Simulation summary

[DFT (LDA)] polar orthorhombic (Pca21) ZrO2 with Y on 6.25% of the cation sites and Nb on 6.25% of the cation sites, stress-free, one quasi-random Zr28Y2Nb2O64 cell, single domain, axis 1 the long one and 3 along the polarization as counted from fluorite (remark: not checked against measurements): elastic stiffness C44 = 84 GPa, elastic stiffness C55 = 90 GPa, elastic stiffness C66 = 127 GPa
[rev-vdW-DF2//r2SCAN+rVV10] a-HfO2 with 6.7 F/nm², reaction Hf* + 4 F* + 2 H2(g) → Hf vacancy + HfH2F2(g) + 2 HF(g) at a top Hf atom (originally bonded to 5 F and 1 O), 1.19 nm² cell (remark: r2SCAN+rVV10 missed its lab check on which materials etch; one patch of a glass that a learned potential made; the surface is metastable, as it has a lower form): overall reaction energy per atom removed = 7.78 eV